Within rev-vdW-DF2, Ta_Mo in MoSi$_2$(112) (tetragonal, Si-terminated, site depth 1.1 Å) (remark: this method missed its lab check on pure metals) is found to have an E$_{sub}$ (Ta replacing Mo, solid Ta and Mo as references) of 0.30 eV and a segregation energy E$_{seg}$ with respect to the same type of site at a depth of 5.0 Å (negative if this site is favoured) of -0.21 eV. Mo in place of one Ru atom 0.2 Å below the Ru/Si-terminated CsCl-type RuSi(110) surface was studied in RPBE on rescaled rev-vdW-DF2 geometries (remark: the same calculation in rev-vdW-DF2 missed its lab check on pure metals), where its E$_{sub}$ (Mo replacing Ru, solid Mo and Ru as references) equals 0.98 eV and its segregation energy E$_{seg}$ with respect to the same type of site at a depth of 4.2 Å (negative if this site is favoured) equals -0.13 eV. Mo in place of one Ir atom 4.4 Å below the Al/Ir-terminated IrAl(110) surface was studied in rev-vdW-DF2 (remark: this method missed its lab check on pure metals), where its E$_{sub}$ (Mo replacing Ir, solid Mo and Ir as references) equals 2.16 eV. Within BEEF-vdW on rescaled rev-vdW-DF2 geometries, fluorine replacing one aluminum atom in the outermost layer of the (110) surface of CoAl terminated by aluminum and cobalt (F shifts off the site during geometry optimization) (remark: the same calculation in rev-vdW-DF2 missed its lab check on pure metals) is found to have a substitution energy of F for Al (F referenced to gas-phase HF minus ½ H$_2$, Al to solid Al) of 1.75 eV and a segregation energy E$_{seg}$ with respect to the same type of site at a depth of 4.1 Å (negative if this site is favoured) of -3.61 eV. Ru in place of one Ni atom 5.2 Å below the ferromagnetic Ni(100) surface was studied in rev-vdW-DF2 (remark: this method missed its lab check on pure metals), where its reaction energy for substituting Ru for Ni, consuming solid Ru and forming ferromagnetic solid Ni equals 0.49 eV. Within r²SCAN+rVV10 on rescaled rev-vdW-DF2 geometries, a single Sb_Mo defect on a site 2.3 Å under the stepped (321) surface of Mo (remark: the same calculation in rev-vdW-DF2 missed its lab check on pure metals) is found to have a substitution energy E$_{sub}$ with SbH$_3$ gas minus 3/2 H$_2$ as the Sb reservoir and solid Mo as the Mo reservoir of -0.40 eV and a segregation energy E$_{seg}$ with respect to the same type of site at a depth of 4.0 Å (negative if this site is favoured) of 0.21 eV. Within rev-vdW-DF2, O in place of one Si atom in the top plane of the Si-terminated MnP-type RhSi(011) surface (axes b < a < c, O relaxes off the site) (remark: this method missed its lab check on pure metals) is found to have an E$_{sub}$ (O from H$_2$O(g) − H$_2$(g), Si to Si(s)) of 2.27 eV and a segregation energy E$_{seg}$ with respect to the same type of site at a depth of 4.2 Å (negative if this site is favoured) of -1.60 eV. platinum incorporated at one Al lattice site 4.7 Å beneath the Al-terminated (001) surface of CuAl$_2$ (θ) was studied in RPBE on rescaled rev-vdW-DF2 geometries (remark: the same calculation in rev-vdW-DF2 missed its lab check on pure metals), where its E$_{sub}$ (Pt replacing Al, solid Pt and Al as references) equals -1.03 eV. substitutional Cu at the Ta site 4.2 Å below the Si-terminated TaSi$_2$(10$\bar{1}$2) surface was studied in RPBE on rescaled rev-vdW-DF2 geometries (remark: the same calculation in rev-vdW-DF2 missed its lab check on pure metals), where its E$_{sub}$ (Cu replacing Ta, solid Cu and Ta as references) equals 3.25 eV. Ga in place of one Cu atom 1.8 Å below the Cu(100) surface was studied in rev-vdW-DF2 (remark: this method missed its lab check on pure metals), where its substitution energy E$_{sub}$ with GaH$_3$ gas minus 3/2 H$_2$ as the Ga reservoir and solid Cu as the Cu reservoir equals -1.78 eV and its segregation energy E$_{seg}$ with respect to the same type of site at a depth of 5.4 Å (negative if this site is favoured) equals 0.10 eV. I substituting for one Si atom at a depth of 4.5 Å in Si-terminated CoSi$_2$(111) was studied in BEEF-vdW on rescaled rev-vdW-DF2 geometries (remark: the same calculation in rev-vdW-DF2 missed its lab check on pure metals; the thin clean slab is slightly more stable with its upper planes slid), where its substitution energy of I for Si (I referenced to gas-phase HI minus ½ H$_2$, Si to solid Si) equals 3.61 eV and its segregation energy E$_{seg}$ with respect to the same type of site at a depth of 6.1 Å (negative if this site is favoured) equals -0.01 eV. Within RPBE on rescaled rev-vdW-DF2 geometries, Cu substituting for one Si atom at a depth of 4.6 Å in Si-terminated NiSi$_2$(111) (remark: the same calculation in rev-vdW-DF2 missed its lab check on pure metals) is found to have an E$_{sub}$ (Cu replacing Si, solid Cu and Si as references) of -0.20 eV. O-doped Pt(111) (one substitutional dopant, site 2.3 Å below the surface) (O shifts off the site during geometry optimization) was studied in BEEF-vdW on rescaled rev-vdW-DF2 geometries (remark: the same calculation in rev-vdW-DF2 missed its lab check on pure metals; metastable, as the impurity lies over 1 eV lower away from the site), where its E$_{sub}$ (O from H$_2$O(g) − H$_2$(g), Pt to Pt(s)) equals 3.35 eV and its segregation energy E$_{seg}$ with respect to the same type of site at a depth of 4.6 Å (negative if this site is favoured) equals -0.10 eV. one nitrogen atom incorporated on the silicon sublattice of TiSi at 0.7 Å below the Si/Ti-terminated (210) face (axes b < c < a, N relaxes off the site) was studied in rev-vdW-DF2 (remark: this method missed its lab check on pure metals), where its substitution energy E$_{sub}$ with NH$_3$ gas minus 3/2 H$_2$ as the N reservoir and solid Si as the Si reservoir equals 1.09 eV and its segregation energy E$_{seg}$ with respect to the same type of site at a depth of 5.0 Å (negative if this site is favoured) equals -0.11 eV. Within RPBE on rescaled rev-vdW-DF2 geometries, arsenic replacing one aluminum atom in the outermost layer of the (110) surface of RhAl terminated by aluminum and rhodium (remark: the same calculation in rev-vdW-DF2 missed its lab check on pure metals) is found to have a substitution energy E$_{sub}$ with AsH$_3$ gas minus 3/2 H$_2$ as the As reservoir and solid Al as the Al reservoir of 0.09 eV and a segregation energy E$_{seg}$ with respect to the same type of site at a depth of 4.3 Å (negative if this site is favoured) of -2.13 eV. Within BEEF-vdW on rescaled rev-vdW-DF2 geometries, substitutional Nb at the Ti site 4.7 Å below the Si-terminated C54-TiSi$_2$(111) surface (axes chosen so that a < b < c) (remark: the same calculation in rev-vdW-DF2 missed its lab check on pure metals; the clean surface is partly reconstructed; run without spin, though it may be magnetic) is found to have an E$_{sub}$ (Nb replacing Ti, solid Nb and Ti as references) of 0.04 eV. Ta-doped Pd(100) (one substitutional dopant, site 3.9 Å below the surface) was studied in BEEF-vdW on rescaled rev-vdW-DF2 geometries (remark: the same calculation in rev-vdW-DF2 missed its lab check on pure metals), where its E$_{sub}$ (Ta replacing Pd, solid Ta and Pd as references) equals -2.94 eV. Within BEEF-vdW on rescaled rev-vdW-DF2 geometries, Ta in place of one Ti atom 2.2 Å below the Ti(0001) surface (remark: the same calculation in rev-vdW-DF2 missed its lab check on pure metals; magnetic, but relaxed without spin) is found to have an E$_{sub}$ (Ta replacing Ti, solid Ta and Ti as references) of 0.30 eV. Within rev-vdW-DF2, Cl in place of one Si atom 2.5 Å below the Ni/Si-terminated NiSi(111) surface (axes b < a < c) (remark: this method missed its lab check on pure metals) is found to have a substitution energy of Cl for Si (Cl referenced to gas-phase HCl minus ½ H$_2$, Si to solid Si) of 2.97 eV and a segregation energy E$_{seg}$ with respect to the same type of site at a depth of 4.9 Å (negative if this site is favoured) of 0.05 eV. one Zn atom filling a single Sc vacancy 4.9 Å beneath the Al/Sc-terminated (111) facet of Al$_3$Sc was studied in BEEF-vdW on rescaled rev-vdW-DF2 geometries (remark: the same calculation in rev-vdW-DF2 missed its lab check on pure metals), where its E$_{sub}$ (Zn replacing Sc, solid Zn and Sc as references) equals 2.73 eV. Ru in place of one Si atom in the top plane of the Si-terminated ZrSi2(021) surface (axes c < a < b) was studied in r²SCAN+rVV10 on rescaled rev-vdW-DF2 geometries (remark: the same calculation in rev-vdW-DF2 missed its lab check on pure metals), where its E$_{sub}$ (Ru replacing Si, solid Ru and Si as references) equals 1.72 eV and its segregation energy E$_{seg}$ with respect to the same type of site at a depth of 5.6 Å (negative if this site is favoured) equals 0.06 eV. Within r²SCAN+rVV10 on rescaled rev-vdW-DF2 geometries, substitutional S at the Ru site 4.3 Å below the Al-terminated RuAl(100) surface (remark: the same calculation in rev-vdW-DF2 missed its lab check on pure metals) is found to have an E$_{sub}$ (S from H$_2$S(g) − H$_2$(g), Ru to Ru(s)) of 1.66 eV. Within RPBE on rescaled rev-vdW-DF2 geometries, P substituting for one Si atom at a depth of 0.4 Å in Si-terminated NbSi$_2$(10$\bar{1}$2) (remark: the same calculation in rev-vdW-DF2 missed its lab check on pure metals) is found to have a substitution energy E$_{sub}$ with PH$_3$ gas minus 3/2 H$_2$ as the P reservoir and solid Si as the Si reservoir of -0.73 eV and a segregation energy E$_{seg}$ with respect to the same type of site at a depth of 4.1 Å (negative if this site is favoured) of -0.71 eV. Within RPBE on r²SCAN geometries, substitutional sodium on an tungsten site in a-W$_2$N (avg. over sites) (remark: not checked against measurements; a learned potential made the glass) is found to have a site-substitution energy against elemental bulk Na and W of 2.48 eV.